Within r2SCAN+rVV10, the band of the rock of CH3 bonded to N (mixed with the rock of CH3 bonded to C; the lower in wavenumber of 2 such; 6 modes per cell) at the reacting site after the step Si-H* + Hf(NEtMe)4 → Si-Hf(NEtMe)3* + HNEtMe on H-passivated Si(111) surface with one H bonded to each top-layer Si (in-plane cell area of 1.2 nm²) (remark: the product may have lower forms) is found to have an intensity-weighted average harmonic wavenumber of 1110 1/cm and a harmonic vibrational frequency upon H-to-D isotopic substitution of 892 1/cm. Within r2SCAN+rVV10, the band of the O-H stretch of OH bonded to Si (2 modes per cell) at the reacting site before the step Hf-O-H* + ZrCl4 → Hf-O-ZrCl3* + HCl (earlier: HfCl4 binds at O-H and loses Cl as HCl, then H2O replaces the grafted group's Cl with OH, releasing HCl (three times)) on Q³ α-cristobalite SiO2(101) surface (4.9 SiOH nm⁻²) (in-plane cell area of 1.6 nm²) (remark: such values missed their lab check in r2SCAN+rVV10) is found to have an intensity-weighted average harmonic wavenumber of 3784 1/cm, a 0→1 transition wavenumber (Morse oscillator estimate) of 3595 1/cm and a harmonic vibrational frequency upon H-to-D isotopic substitution of 2756 1/cm. Within DFT (PBEsol), the band of the Hf-F stretch of F bonded to Hf (mixed with the antisymmetric Hf-O stretch of O bonded to three Hf; one mode per cell) on amorphous HfO2 with 6.7 F atoms/nm² (in-plane cell area of 1.2 nm²) (remark: such values missed their lab check in r2SCAN+rVV10; one small patch, and a learned potential made the glass) is found to have a harmonic normal-mode frequency of 639 1/cm. Within HSE06 at r2SCAN's lattice, the B_{Si} defect in beta-Si3N4 (charge -1, Cs symmetry, local vibrational mode: the 2nd highest of 3, mostly of atoms other than the defect's B, in a phonon gap) (remark: its lab check passed, but had no case like this) is found to have a mode frequency (harmonic) of 796 1/cm.